Computed values

crystal  space group  case  method  remark  result
Mg<sub>2</sub>ZnTe<sub>3</sub>  Immm  -  r²SCAN+rVV10  -  density of states within about 0.2 eV of the Fermi level 0.117 states/eV per atom
ZnSi5  Cmmm  -  PBEsol+D3(BJ)  -  density of states within about 0.2 eV of the Fermi level 0.402 states/eV per atom
Na2Cu3O4  Immm  -  LDA  -  density of states within about 0.2 eV of the Fermi level 0.547 states/eV per atom
Sr<sub>2</sub>Pd<sub>2</sub>Al  Fdd2  +2% biaxial strain in the (001) plane, other dimensions held  r2SCAN  -  density of states within about 0.2 eV of the Fermi level 0.517 states/eV per atom; energy relative to the unstrained cell 7.478 meV/atom; mean in-plane stress, positive in tension 2.412 GPa
Ti<sub>2</sub>Ni<sub>4</sub>CdGa  P4/mmm  on the lattice of Ti2Ni4InGa  HSEsol  doubtful: it relaxed to a cell whose proportions differ from the given one's by over 8%  density of states within about 0.2 eV of the Fermi level 0.555 states/eV per atom
CaFe<sub>3</sub>O<sub>4</sub>  Pm-3m  spins parallel  LDA  -  density of states within about 0.2 eV of the Fermi level 0.698 states/eV per atom; spin polarisation near the Fermi level -89.64 %; largest spin moment on one atom 3.380 μB
Mo<sub>3</sub>Pt<sub>5</sub>  Cmmm  -  r2SCAN  -  density of states within about 0.2 eV of the Fermi level 1.026 states/eV per atom; energy relative to the P4/mmm structure 115.8 meV/atom
NiGaSe<sub>2</sub>  P-4m2  -  LAK  -  density of states within about 0.2 eV of the Fermi level 0.691 states/eV per atom; mean Fermi velocity 2.801 10⁵ m/s